Simulation summary

With r2SCAN, we obtain for Ti substituting for Co at the Σ3 (112)[1-10] symmetric tilt grain boundary in fluorite CoSi2 (2.89 solute atoms per nm²) a minimum Ti-Si distance of 2.43 Å, a minimum Ti-Co distance of 2.73 Å, a titanium solute charge by Bader partitioning of 1.28 e and a dilation normal to the GB plane relative to the clean GB of 0.07 Å.